With rev-vdW-DF2, we obtain for a sheet of CuFeCl4 [C2/m] (2 layers) a cleaving energy of 0.2 J/m^2.

Calculations on an atomically thin sheet of CoH2O2 [P-3m1, #164] (1 monolayer) with rev-vdW-DF2 yield a cleaving energy of 0.5 J/m^2.